r2SCAN+rVV10 gives initially clean Rh(100) after adsorption of 0.9 I atoms per nm² (lateral cell area of 1.15 nm²) (remark: its electronic state is in doubt) a mean atoms-in-molecules (AIM) charge by Bader partitioning for added I with Rh coordination number 4 of -0.05 e and a ⟨d(I–Rh)⟩ for added I bonded to 4 Rh of 2.693 Å.

RPBE//rev-vdW-DF2 predicts that the reaction SiH2Cl2* → SiH2Cl* + Cl* on Si-terminated C54-TiSi2(111) precovered with 4.4 CH3CH(CH3)O per nm² (1.36 nm² cell) (remark: the surface itself rearranges; the layer rearranges into a lower form than its reference; an adsorbed state may be short-lived; the layer has a lower arrangement that the search missed; counts from the reactant's rearranged layer; the top may be too high, as its layer is in a higher form than the reactant's; the search may have missed a lower arrangement of the layer; getting through the layer probably has a higher barrier; the reactant is unbound in this method, so this means little) has an activation barrier relative to the adsorbed reactant of 2.32 eV.